Calculated properties

With PBEsol, we obtain for the (0001) surface plane of MgIr2Sn2 (P-3m1) (10.8 Å thick layer) a surface formation energy of 0.9 J m⁻².
With PET-OMAD-S (machine-learned potential), we obtain for the (101) surface plane of Ti3RhPt2 (P4/mmm) (10.9 Å thick layer) a surface formation energy of 2.3 J m⁻².
Calculations on the (110) surface plane of CaYAuAg (F-43m) (5.0 Å thick layer) with vdW-DF-C09 (remark: doubtful: it includes the strain energy of another functional's geometry) yield a surface formation energy of 1.1 J m⁻².
Calculations on the (100) surface plane of CoPt2 (I4/mmm) (6.7 Å thick layer) with HSE06 (remark: doubtful: it includes the strain energy of another functional's geometry) yield a surface formation energy of 2.0 J m⁻².
With PBEsol, we obtain for the (010) surface of Sr2UCu2S5 (C2/m) (3.9 Å film) a surface formation energy of 0.7 J m⁻².
Calculations on the (100) surface plane of ordered Mg0.5Cd0.5S0.5Se0.5 (Pmn2_1) (10.4 Å thick layer) with r²SCAN+rVV10 (remark: doubtful: it includes the strain energy of another functional's geometry) yield a surface formation energy of 0.6 J m⁻².
Calculations on the (110) surface of BaZn (Pm-3m) (11.3 Å film) with vdW-DF3-opt1 (remark: doubtful: it includes the strain energy of another functional's geometry) yield a surface formation energy of 0.6 J m⁻².
Calculations on the (11-20) surface plane of In2Se (P-3m1) (8.1 Å thick layer) with LDA (remark: doubtful: it includes the strain energy of another functional's geometry) yield a surface formation energy of 0.5 J m⁻².
With AM05, we obtain for the (101) surface of CsHS (I4/m) (18.0 Å film) (remark: doubtful: it includes the strain energy of another functional's geometry) a surface formation energy of 0.2 J m⁻².
With MS1, we obtain for the (11-20) surface plane of KAuCl2 (P6_3/mmc) (5.0 Å thick layer) (remark: doubtful: it includes the strain energy of another functional's geometry) a surface formation energy of 0.1 J m⁻².
Calculations on the (101) surface of Pt3Ga (I4/mcm) (9.0 Å film) with rev-vdW-DF2 (remark: doubtful: it includes the strain energy of another functional's geometry) yield a surface formation energy of 1.8 J m⁻².
With SCAN+rVV10, we obtain for the (11-20) surface plane of HfTa2MoC3 (R3m) (7.8 Å thick layer) (remark: doubtful: it includes the strain energy of another functional's geometry) a surface formation energy of 3.6 J m⁻².